Calculated properties

Si (Fd-3m), ordered substitutional alloy with Pb occupying 1/16 of the Si sites, Si15Pb (F-43m), uncharged cell, pure shear stress on (111) along [11-2], other stresses zero; r2SCAN; bond distance r_Si–Pb (bond with the largest elongation, shear strain 38.5%) 2.709 angstrom
adlayer of CH on the Al-terminated (110) surface of Al3Ta, surface cell area 1.4 nm²; rev-vdW-DF2; eΦ at an adsorbate coverage of 0.7 per nm² 4.07 eV; average net Bader charge on each adsorbate at 0.7 nm^-2 -1.83 e; eΦ at an adsorbate coverage of 2.2 per nm² 4.12 eV; average net Bader charge on each adsorbate at 2.2 nm^-2 -1.83 e; eΦ at an adsorbate coverage of 4.3 per nm² 4.02 eV; eΦ at an adsorbate coverage of 6.5 per nm² 3.96 eV
CH3CH2CH2 adsorbed on Al/Rh-terminated RhAl(110); rev-vdW-DF2 (remark: this method missed its lab check); formation energy relative to CH4(g) and H2(g) 1.74 eV
hydrogen interstitial defect in amorphous In-Ga-Zn oxide of metal composition In:Ga:Zn = 1:3:6, number of atoms: 154, sample index: 4; HISS (remark: a learned potential made the glass; the activation energy is too high, to judge by measurements); percolation barrier for migration, referenced to the deepest site, charge +1 1.36 eV
HCOO/Ru(10-15), surface cell area 1.35 nm²; r2SCAN+rVV10//rev-vdW-DF2; adlayer formation energy per adsorbate at 0.7 nm⁻², from H2O(g), CH4(g) and H2(g) 0.09 eV; adlayer formation energy per adsorbate at 3.0 nm⁻², from H2O(g), CH4(g) and H2(g) 0.24 eV; adlayer formation energy per adsorbate at 4.4 nm⁻², from H2O(g), CH4(g) and H2(g) 0.33 eV; adlayer formation energy per adsorbate at 5.9 nm⁻², from H2O(g), CH4(g) and H2(g) 0.43 eV; adlayer formation energy per adsorbate at 6.6 nm⁻², from H2O(g), CH4(g) and H2(g) 0.55 eV; adlayer formation energy per adsorbate at 7.4 nm⁻², from H2O(g), CH4(g) and H2(g) 0.64 eV
Si0.5Ge0.5(100)-(2×1), with one H on each dimer atom, etch step (*Ge)(*GeH)(*Si)SiF + HF(g) → (*Ge)(*GeH)SiF2 + *SiH (HF breaking the Si-Si back bond), at the Si that starts bonded to F at 1.61, Si at 2.36, Ge at 2.40 and Ge at 2.46 Å, whose 2.36 Å bond breaks, 1.22 nm² cell; transition-state theory on RPBE//r2SCAN+rVV10 (remark: r2SCAN+rVV10 missed its lab check on barriers; one random arrangement of the alloy); log₁₀ of the barrier-crossing rate (s⁻¹ per free site) from the gas phase at 25 °C and 1 Torr -21.3; log₁₀ of the barrier-crossing rate (s⁻¹ per free site) from the gas phase at 250 °C and 1 Torr -10.8; log₁₀ of the barrier-crossing rate (s⁻¹ per free site) from the gas phase at 600 °C and 1 Torr -5.2
AlRu (Pm-3m), freestanding 1.04-nm-thick (100)-oriented thin film, thickness 7 atomic layers, two Al-terminated surfaces, plus an ordered top-side N adlayer, areal density 5.6 at./nm²; r2SCAN (remark: not checked against measurements); E_ads per N atom (vs. ½ N2, negative = exothermic, ZPE excluded) -0.06 eV
reaction MoCp(CO)2(NO)* → MoCp(CO)(NO)* + CO* on Mo(110) precovered with 1.7 (Cp) per nm², surface cell area 1.75 nm²; rev-vdW-DF2; breaking Mo-C bond distance at the TS 2.62 angstrom; imaginary frequency of the transition state (magnitude, rigid slab) 48 cm⁻¹; net Bader charge of the adsorbate at the transition state -2.86 e; zero-point energy correction to the forward activation energy -0.02 eV
the reaction CH3CH(CH2)NCHCNC(CH2)CH2* → CH3CH(CH)NCHCNC(CH2)CH2* + H* on Ni(111); RPBE//rev-vdW-DF2; energy barrier for the surface reaction from the adsorbed initial state 0.50 eV
amorphous In-Zn oxide (In:Zn = 1:1), H atom (neighbours Zn at 1.76 Å (which has 4 O), Zn at 1.83 Å (4 O); nearest O at 2.39 and 2.43 Å) with the most spin in its sphere at interstitial H (charge 0; as H on metal; nearest metals Zn at 1.8 Å, Zn at 1.8 Å, In at 2.9 Å, In at 3.0 Å and Zn at 3.2 Å); HSE06 on r2SCAN geometries (remark: a learned potential made the glass; the structure isn't a minimum in HSE06; this form is never the stable one in HSE06); s-orbital spin population in the atom's PAW sphere 0.227 electrons
amorphous Si3N4 with 4.3 NH2 and 4.3 NH per 100 Å² of surface, reaction [C2H3O2]* + Ru(EtCp)(NC4H4) → EtCp* + [C2H3O2]Ru(NC4H4) (Ru(EtCp)(NC4H4) = (ethylcyclopentadienyl)(pyrrolyl)ruthenium) at a full inhibitor layer of acetic acid (bound by AcOH + NH2* → C2H3O2* + NH3; 4.3 per nm²), less one molecule per cell,, 1.16 nm² supercell; HSE06-D3(BJ)//r2SCAN+rVV10 (remark: not checked against measurements; from a constrained structure, not a true saddle; its edge-sharing tetrahedra may be unusually reactive; one patch of a glass that a learned potential made; the slab has a lower form); TS energy relative to separated reactants 4.29 eV; activation energy from the adsorbed state 5.35 eV
gaseous Zn(iPr), name: isopropylzinc; binary-encounter-Bethe (BEB) theory on Hartree-Fock orbitals with an ωB97M-V threshold (remark: not checked against measurements); total electron-impact ionization cross section at 50 eV 11.1 Å²; total electron-impact ionization cross section at 70 eV 11.6 Å²; total electron-impact ionization cross section at 100 eV 11.2 Å²; total electron-impact ionization cross section at 200 eV 9.05 Å²; total electron-impact ionization cross section at 500 eV 5.54 Å²; total electron-impact ionization cross section at 1000 eV 3.47 Å²
gas-phase dissociative ionization e⁻ + GeH3Ph → GeH2Ph + H⁺ + 2 e⁻; PBE0-D3(BJ)//ωB97X-D3(BJ) (remark: not checked against measurements); thermochemical threshold at 0 K 17.00 eV
monoclinic HfO2 (P21/c), H-H pair (H_{i}–H_{i}), total magnetization (μB): 0 for q = 0, 1 for q = -1; HISS (remark: one charge is never the lowest (negative U); such values missed their lab check); vertical defect-to-conduction-band transition energy, initial charge -1 1.96 eV
TaOCl⁻(g) → TaO⁻(g) + Cl(g); ωB97M-V//ωB97X-D3(BJ) (remark: not checked against measurements); fragmentation energy at 0 K 5.41 eV
CH3NH* on Si-terminated t-MoSi2(112); optB88-vdW//rev-vdW-DF2 (remark: the same calculation in rev-vdW-DF2 missed its lab check); formation energy taking CH4(g), NH3(g) and H2(g) as reference states -0.22 eV
wurtzite ZnO with Li on 25% of the cation sites and In on 25% of the cation sites, stress-free, one quasi-random Zn24Li12In12O48 cell, single domain; r2SCAN+rVV10 (remark: not checked against measurements); elastic stiffness constant C11 145 GPa; elastic stiffness constant C12 89 GPa; elastic stiffness constant C13 81 GPa; elastic stiffness constant C33 99 GPa; elastic stiffness constant C44 36 GPa
low-density a-InGaZnO4 (ρ = 5.53 g/cm³), O atom (bonded to 3 In and 1 Zn; 3.47 Å from the defect) at interstitial H (charge -1; as a hydroxyl; nearest metals Zn at 2.4 Å, Zn at 2.6 Å, In at 2.8 Å, Zn at 3.2 Å and In at 3.3 Å); HSE06 on r2SCAN geometries (remark: such values missed their lab check; a learned potential made the glass; metals trap two of the electrons, and in HSE06 such forms are almost never as stable as charge +1); nuclear quadrupole coupling constant C_Q of ¹⁷O -2.02 MHz
second transition state in the aqueous cleavage of the Si-O bond of Si(CH3)(OH)2-OSiH3 (a cluster model of a low-k organosilicate) by HF, 3 further explicit waters, etchant at 1 mol/L, associative path; at this point: H transfer; B3LYP-D4/C-PCM; Si–O_LG distance (LG: leaving group) 1.913 angstrom; magnitude of the imaginary frequency ν‡ 507 cm⁻¹
zinc-blende AlAs (F-43m), Al-site Mn; HSE06 (remark: this method missed its lab check); lowest stable charge state q -1 e
gaseous RuCpCl(CO), name: carbonylchloro(cyclopentadienyl)ruthenium; ωB97M-V without VV10//ωB97X-D3(BJ); permanent dipole moment (PDM) 5.21 D
the gas-phase dissociation CHF=CH → CHF + CH, parent molecule: 2-fluorovinyl radical; r2SCAN-D4//ωB97X-D3(BJ) (remark: not checked against measurements); bond dissociation energy (BDE) at 0 K 6.77 eV
Cl at the Σ11 (113)[11̄0] symmetric tilt grain boundary of fcc Rh, one solute atom per 0.84 nm²; PBEsol (remark: the same calculation in r2SCAN missed its lab check); segregation energy at the preferred site with respect to the substitutional position in bulk Rh (negative = exothermic) -0.80 eV
gaseous V(OMe)2⁻, triplet, anion of: dimethoxovanadium; PBE0-D3(BJ)//ωB97X-D3(BJ) (remark: the singlet is spin-contaminated, so the true gap is probably about twice this); ΔE(triplet → singlet) excluding zero-point energy 0.40 eV
gaseous nBuNH2, name: butylamine; r2SCAN-D4//ωB97X-D3(BJ); adiabatic ionization potential 8.21 eV
gaseous C6HF5, name: pentafluorobenzene; ωB97M-V without VV10//ωB97X-D3(BJ); permanent dipole moment (PDM) 1.38 D; average static electronic dipole polarizability 10.6 Å³
Si nitride Si-N bond cleavage by OH⁻ (Si(NH2)2F-N(SiH3)2 cluster, aqueous phase), 3 added explicit waters, c(etchant) = 1 mol/L, along the associative path; B3LYP-D4/C-PCM (remark: this method missed its lab check; probably overstates the barrier, as another protonated group would leave first; ωB97M-V's Si-N barriers are far below those from measured etch rates); G(top) − G(bottom) at 25 °C for the two points that set the ωB97M-V barrier 57.0 kJ mol⁻¹
the aqueous cleavage of the Si-N bond of SiF-NH at a corner of the cage Si4(NH)6, whose other corners bear H (a cluster model of silicon nitride) by HF with H3O⁺, 3 further explicit waters, etchant at 1 mol/L, its parts already together, associative path; ωB97M-V/SMD//B3LYP-D4 (remark: this method missed its lab check; the change with temperature is unreliable; ωB97M-V's Si-N barriers are far below those from measured etch rates); effective activation Gibbs energy at 80 °C (maximum rise above the lowest preceding minimum, reactants included) 12.6 kJ mol⁻¹; base-10 logarithm of the per-bond Eyring rate in s⁻¹ at 80 °C and a pre-associated etchant concentration of 1 mol L⁻¹ 11.0
theta-Al2O3 (C2/m), N on O's site, charge 0, spin 1/2, on the O site with 3 Al at a mean 1.79 Å, about Cs symmetry, nucleus: Al with 5 O at 1.88 to 2.02 Å and 1 N at 1.91 Å, 1.91 Å from the atom with the most spin; HSE06; ²⁷Al C_Q -7.25 MHz; electric field gradient asymmetry parameter 0.62; Voronoi spin population of the atom -0.001 electrons; s-orbital spin population in the atom's PAW sphere -0.003 electrons; p-orbital spin population in the atom's PAW sphere -0.004 electrons; d-projected spin magnetization within the atom's PAW sphere 0.001 electrons
the gas-phase dissociative ionization e⁻ + SnH3I → SnH3⁺ + I + 2 e⁻; r2SCAN-D4//ωB97X-D3(BJ) (remark: not checked against measurements); thermochemical threshold at 0 K 10.46 eV
amorphous 5:1:3 indium-gallium-zinc oxide, O atom (neighbours Zn at 1.91 Å (which has 4 O), Zn at 2.00 Å (4 O), Zn at 2.03 Å (5 O), In at 2.12 Å (5 O)), undefected host, quenched structure no. 1, broadening width 1 eV, energies corrected to reproduce the experimental peak in ZnO; r2SCAN with half a core hole (remark: such values missed their lab check; a learned potential made the glass); E_onset (O K-edge, σ = 0.25 Mb) 531.99 eV; center of gravity of the O K-edge absorption from 528 to 548 eV 538.88 eV; 1st peak energy in O K-XANES (of 3 peaks) 536.8 eV; position of the 2nd of 3 oxygen K-edge absorption peaks 538.5 eV; O K-edge absorption peak energy (3rd of 3 peaks) 544.4 eV
free-standing (101) slab of tetragonal (P42/nmc) Hf0.5Zr0.5O2 with 5 cation layers, +1.5% equibiaxial strain, adsorbate-free, plane-by-plane Hf/Zr alternation, hkl relative to a 3.6 × 3.6 × 5.2 Å cell; r2SCAN+rVV10 (remark: not checked against measurements; it may have no barrier to the lower form; only metastable); surface stress along the 7.27 Å cell edge (tensile positive) 2.81 N/m; transverse surface stress (90° to the 7.27 Å cell axis, tensile > 0) 2.54 N/m; absolute value of the shear surface stress τ_xy with x parallel to the 7.27 Å lattice vector 1.77 N/m